First-principles data

Calculations on AlAgGeS4 in No. 82 with DFT-LDA yield a hole mass (harmonic mean over directions) of 1.242 m_e and a median energy of the optical transitions of 5.497 eV.
Calculations on CsNaInBi in R3m with r²SCAN yield a hole mass (harmonic mean over directions) of 0.397 m_e.
With AM05, we obtain for RbIBr6 in No. 166 a hole mass (harmonic mean over directions) of 0.154 m_e.
Calculations on Ga3Al3Sb2PAs3 in Cm (+3% uniaxial strain along [100], other dimensions held) with GGA-PBEsol yield a hole mass (harmonic mean over directions) of 0.140 m_e, an energy relative to the unstrained cell of 7.928 meV/atom and a uniaxial stress, positive in tension of 3.516 GPa.
With r²SCAN+D3(BJ), we obtain for C3IN in No. 11 (under 3 GPa) (remark: doubtful) a hole mass (harmonic mean over directions) of 2.136 m_e.
Calculations on Zn2Cd3Se4Te in No. 44 with r²SCAN yield a hole mass (harmonic mean over directions) of 0.530 m_e, a shear modulus (Hill average) of 19.32 GPa, a Young's modulus (Hill average) of 51.59 GPa, a Poisson's ratio (Hill average) of 0.335 and a longitudinal speed of sound in a polycrystal of 3.747 km/s.
Calculations on InCdLiSe3 in No. 8 with TASK (remark: doubtful) yield a hole mass (harmonic mean over directions) of 0.605 m_e.
With r²SCAN, we obtain for Zn3NaKO4 in No. 8 ((001) biaxial strain, ε_∥ = +2.25%, ε_⊥ = 0) (remark: doubtful) a hole mass (harmonic mean over directions) of 1.305 m_e.
Calculations on C7H5Cl2NO2 in No. 2 (in the C7H5Br2NO2 lattice) with DFT-LDA yield a hole mass (harmonic mean over directions) of 3.644 m_e.
Calculations on K3AlP2 in C2/c with HSE (remark: doubtful) yield a hole mass (harmonic mean over directions) of 1.830 m_e.
With r²SCAN, we obtain for AuCs3Ge4 in No. 59 (under biaxial strain of -1.2% in the (001) plane) a hole mass (harmonic mean over directions) of 0.467 m_e, an energy relative to the unstrained cell of 1.615 meV/atom and a mean in-plane stress, positive in tension of -0.451 GPa.
Calculations on C18H4I4N4S4 in P-1 (at 6 GPa) with rVV10 yield a hole mass (harmonic mean over directions) of 1.226 m_e.
With PBEsol+D3(BJ), we obtain for C14H8Te2 in No. 14 a hole mass (harmonic mean over directions) of 1.986 m_e.
With TASK, we obtain for a 2D sheet of MoWO6 a hole mass (harmonic mean over directions) of 1.156 m_e.
With GGA-PBEsol, we obtain for Ca3HfTiO7 in I4mm (at 8 GPa) a hole mass (harmonic mean over directions) of 1.288 m_e.
Calculations on ZnHgMg3Te5 in No. 160 with vdW-DF-C09 yield a hole mass (harmonic mean over directions) of 0.240 m_e.
Calculations on Zn2Cd3MgSe6 in No. 8 (under biaxial strain of -0.5% in the (001) plane) with GGA-PBEsol yield a hole mass (harmonic mean over directions) of 0.255 m_e, an energy relative to the unstrained cell of 0.363 meV/atom and a mean in-plane stress, positive in tension of -0.357 GPa.
Calculations on AlGa4As3Sb2 in No. 44 (under 2 GPa) with r²SCAN yield a hole mass (harmonic mean over directions) of 0.132 m_e.
Calculations on GaSrSiH in No. 156 ((10-10) biaxial strain, ε_∥ = +2.4%, ε_⊥ = 0) with r²SCAN (remark: doubtful: two programs disagree under PBEsol) yield a hole mass (harmonic mean over directions) of 0.200 m_e.
Calculations on Mg2MnCdSeTe3 in Pm (on the lattice of Mg2CdHgSeTe3) with r²SCAN yield a hole mass (harmonic mean over directions) of 0.454 m_e and a largest spin moment on one atom of 4.435 μB.
Calculations on Tl2CaI4 in No. 12 with WC yield a hole mass (harmonic mean over directions) of 1.658 m_e.
Calculations on TaYMgPbO6 in No. 216 with MS2 (remark: doubtful) yield a hole mass (harmonic mean over directions) of 1.005 m_e.
Calculations on C4H9N7 in No. 11 with r²SCAN+D3(BJ) (remark: doubtful) yield a hole mass (harmonic mean over directions) of 7.578 m_e.
With GLLB-SC, we obtain for Sr2SiGeH12 in No. 166 (under biaxial strain of +1.2% in the (0001) plane) a hole mass (harmonic mean over directions) of 0.962 m_e.
With GGA-PBEsol, we obtain for Bi2PtCs2 in No. 63 (in the Cs2PtSb2 lattice) (remark: doubtful: the gap is so narrow that the bands may be inverted) a hole mass (harmonic mean over directions) of 1.572 m_e.
With r²SCAN+D3(BJ), we obtain for skippenite (Bi2Se2Te) in No. 166 (under biaxial strain of +1.5% in the (11-20) plane) (remark: doubtful) a hole mass (harmonic mean over directions) of 0.428 m_e.
Calculations on C20H24N4O10 in P-1 with rVV10 (remark: doubtful: the cell isn't fully relaxed) yield a hole mass (harmonic mean over directions) of 4.132 m_e.
With GGA-PBEsol, we obtain for PbAg2SiSe2Te2 in No. 5 a hole mass (harmonic mean over directions) of 0.564 m_e.
Calculations on PtSn2ZrS8 in No. 156 ([1-100] axis strained uniaxially by +1%) with r²SCAN+rVV10 yield a hole mass (harmonic mean over directions) of 2.097 m_e, an energy relative to the unstrained cell of 0.906 meV/atom and a uniaxial stress, positive in tension of 1.382 GPa.
With TASK, we obtain for LuSF in No. 166 (shear strain of +3.38% between the [0001] and [11-20] directions) a hole mass (harmonic mean over directions) of 0.627 m_e.
Calculations on Cd4SSe3 in No. 25 with TASK yield a hole mass (harmonic mean over directions) of 0.359 m_e.
Calculations on C4H10Se in No. 4 (under 3 GPa) with mTASK yield a hole mass (harmonic mean over directions) of 4.455 m_e.